{"formula": "CdTe₂Zn", "sg": "P3m1, No. 156", "case": "3:3 superlattice", "xc": "MACE-MPA-0 (machine-learned potential)", "volume [Å³ per atom]": 33.2}
{"formula": "fluorite-type F₂Sr", "xc": "DFT-PBE", "energy of formation [eV per atom]": -3.92, "lab value": "formation enthalpy -1215 kJ/mol (298 K)"}
{"formula": "AlGaN₂", "sg": "P3m1, No. 156", "case": "1:1 superlattice", "xc": "DFT-PBE", "mean electron mass [electron masses]": 0.23}
{"formula": "MoS₂Se₂W", "sg": "P-6m2, No. 187", "case": "2:2 superlattice", "xc": "r²SCAN+rVV10", "bulk modulus [GPa]": 55}
{"formula": "NbS₂", "case": "sheet, bilayer, parallel stacking, S over Nb", "xc": "r²SCAN+rVV10", "work function [eV]": 6.27}
{"formula": "SeTeZr", "case": "sheet, bilayer, parallel stacking, Te over Se", "xc": "PBE+D3(BJ)", "binding energy of the two layers [J/m²]": 0.297}
{"formula": "Ba₂Se₃Sr₂Te", "sg": "P4/mmm, No. 123", "case": "1:1 superlattice", "xc": "PBE+D3", "remark": "doubtful: it includes the strain energy of another functional's geometry", "energy of formation [eV per atom]": -2.10}
{"formula": "AgCu₂Ni", "sg": "I4/mmm, No. 139", "xc": "EAM (force field)", "bulk modulus [GPa]": 113}
{"formula": "S₂W", "case": "sheet, bilayer, one layer rotated by 180°, S directly above S", "xc": "DFT-HSE06", "ionization potential [eV]": 5.92}
{"formula": "BiSbSeTe₂", "case": "sheet, bilayer, one layer rotated by 180°, Te directly above Te", "xc": "DFT-HSE06", "computed band gap [eV]": 0.90}
{"formula": "Hf2Zn", "sg": "I4/mmm", "xc": "DFT-r2SCAN", "volume [Å³ per atom]": 19.5}
{"formula": "AlMnSi", "sg": "P4/nmm, No. 129", "xc": "BLYP", "density of states within about 0.4 eV of the Fermi level [states/eV per atom]": 0.528, "spin polarisation near the Fermi level [%]": -44.76, "largest spin moment on one atom [μB]": 1.539}